Simulation summary

Compound; Symmetry; System; measured; Functional; Remark; Result
Sc4RuCo; I422; at 6 GPa; -; HSE; -; electronic density of states near the Fermi level (within about 0.2 eV) 0.653 states/eV per atom
CaCu5-type YCo5; -; uniaxial strain ∥ [11-20]: +2%, transverse dimensions constant; -; SevenNet-0 (machine-learned potential); -; "ΔE vs. the undeformed cell 3.092 meV per atom; uniaxial stress (+ tensile, − compressive) 3.473 GPa"
AuCu2Al3; P4/mmm, no. 123; -; -; GGA-PBEsol; -; average volume per atom 14.1 A^3/atom
GeSi7C2; Cm, no. 8; -; -; DFT-LDA; -; electronic density of states near the Fermi level (within about 0.2 eV) 0.050 states/eV per atom
Ti4Ir2Co4NiPtAl4; I-42m, no. 121; -; -; GGA-PBEsol; -; "electronic density of states near the Fermi level (within about 0.4 eV) 0.649 states/eV per atom; degree of spin polarisation around EF 12.08 %; largest atomic spin magnetic moment 0.844 μ_B"
NaCd4Bi3; P4/mmm; -; -; MACE-MPA-0 (machine-learned potential); -; "elastic modulus C11 38.39 GPa; elastic modulus C12 17.69 GPa; elastic modulus C13 30.05 GPa; elastic modulus C33 55.47 GPa; elastic modulus C44 -3.33 GPa"
K2AgAuS2; Pmmn, no. 59; -; -; r²SCAN; -; average volume per atom 25.1 A^3/atom
SmPt2Zn2; P4/mmm, no. 123; ε_biax = +1.6% in the (110) plane, all other strains zero; -; SevenNet-0 (machine-learned potential); doubtful: it relaxed to a cell whose proportions differ from the given one's by over 8%; mean biaxial stress (tension positive) 4.315 GPa
silicon dioxide; P21, no. 4; +1.5% shear, axes [100] and [010]; unstrained SiO2 (quartz, P3121): band gap = 9.0 eV (approximate); MS0; -; calculated bandgap 6.24 eV
U2Ir2In; P4/mbm; -; -; r²SCAN; -; calculated bandgap 0.00 eV
Zr4V2Ge5; Ibam, no. 72; -; -; r²SCAN+rVV10; -; calculated bandgap 0.00 eV
Y6Sb5S; C2/m; -; -; GGA-PBEsol; -; enthalpy of formation -1.35 eV/atom
Pb4CdTe5; I4/mmm, no. 139; +1% (001) biaxial strain; -; GGA-PBEsol; -; "ΔE vs. the undeformed cell 2.269 meV per atom; mean biaxial stress (tension positive) 1.142 GPa"
GdY2Ag3In3; Amm2, no. 38; +1% (001) biaxial strain; -; GGA-PBEsol; -; average volume per atom 22.9 A^3/atom
Cd3SnS3Se; P4/mmm; -; -; r²SCAN; -; "589 nm reflectivity 40.10 %; n(589 nm) 3.535; optical extinction coefficient at a wavelength of 589 nm 1.744; n(193 nm) 1.403; optical extinction coefficient at a wavelength of 193 nm 1.734"
Ta3Co5; Cmmm, no. 65; -; -; r²SCAN; -; "lattice parameter a 6.835 angstrom; lattice constant b 7.794 angstrom; unit-cell edge length c 3.878 angstrom; density ρ 13.46 g/cc; mean NN distance 2.513 angstrom; shortest Co–neighbor distance in the first coordination shell 2.466 angstrom"
Cs2K2HgSb2; R-3m, no. 166; -; -; DFT-LDA; without LO-TO splitting; highest-frequency Γ mode without LO–TO splitting 216 cm⁻¹
VPtSe3Te; Cm, no. 8; -; -; PBEsol+DMFT; -; "largest screened d-shell local moment in the paramagnetic phase 1.219 μ_B; largest instantaneous d-electron local moment 2.034 μ_B"
carbon dioxide; P42/mnm, no. 136; under an applied pressure of 1 GPa; -; r²SCAN+D3(BJ); -; calculated minimum direct energy gap 7.877 eV
orthorhombic perovskite potassium niobium oxide; -; under an applied pressure of 2.5 GPa; "KNbO3 (Amm2) at ambient pressure: density = 4.64 g/cm³ (298 K); KNbO3 (perovskite, Amm2): a = 4.007 Å (on the paper's own axes)"; HSE; -; "lattice parameter a 3.938 angstrom; lattice constant b 5.664 angstrom; unit-cell edge length c 5.689 angstrom; density ρ 4.711 g/cc; mean NN distance 2.058 angstrom; shortest Nb–neighbor distance in the first coordination shell 1.861 angstrom"
Sb3AsTe3; R-3m, no. 166; -; -; SCAN+rVV10; doubtful: it includes the strain energy of another functional's geometry; enthalpy of formation -0.05 eV/atom
B2Al3AsSb4; Cm, no. 8; -; -; PET-OMat-S+D3(BJ) (machine-learned potential); -; average volume per atom 23.2 A^3/atom
K2AgAuSe2; P-6m2; -; -; GGA-PBEsol; -; lowest optical phonon frequency at Γ (imaginary shown as negative) 37.31 cm⁻¹
mercury(II) tungstate; I41/a, no. 88; -; -; HSE; -; electron effective mass 0.58 mₑ
2H-WTe2; P63/mmc; at 3 GPa; -; rev-vdW-DF2; -; "photon energy at which the absorption coefficient reaches 10 μm⁻¹ 1.379 eV; 589 nm reflectivity 47.81 %; n(589 nm) 4.922; optical extinction coefficient at a wavelength of 589 nm 1.629; n(193 nm) 1.662; optical extinction coefficient at a wavelength of 193 nm 2.279"
TaNbCo4Mo2; P-4m2, no. 115; -; -; r²SCAN; -; calculated bandgap 0.00 eV
KLaI4; P4/mmm, no. 123; -; -; r²SCAN; -; average volume per atom 43.6 A^3/atom
SnWO5; C2; +2% uniaxial strain along [010]; -; HSE; -; calculated bandgap 3.84 eV
Pd6AuCu2Sn3; Pmmm; -; -; SevenNet-0 (machine-learned potential); without LO-TO splitting; highest-frequency Γ mode without LO–TO splitting 159 cm⁻¹
NaAlSiTe4; I-4, no. 82; -; -; HSE; -; enthalpy of formation -0.50 eV/atom
Fe7InN2; Fm-3m; +1.5% biaxial strain in the (001) plane; -; HSE; -; calculated bandgap 0.00 eV
OsO2F4; P61, no. 169; +1% (0001) biaxial strain; -; rVV10; -; "ΔE vs. the undeformed cell 0.329 meV per atom; mean biaxial stress (tension positive) 0.385 GPa"